Within r²SCAN+rVV10, non-crystalline B₃₅C₅₆H₉ (2.450 g/cc) (remark: a learned potential made the glass; this method failed its lab check; its conductivities tend to be low) is found to have an Allen-Feldman thermal conductivity at 300 K of 1.73 W/m·K and a thermal diffusivity at 300 K of 0.774 mm²/s.
Within r²SCAN+rVV10, amorphous Al81Si19 oxide (remark: a learned potential made the glass; this method failed its lab check; its conductivities tend to be low) is found to have an Allen-Feldman thermal conductivity at 300 K of 1.34 W/m·K and a thermal diffusivity at 300 K of 0.574 mm²/s.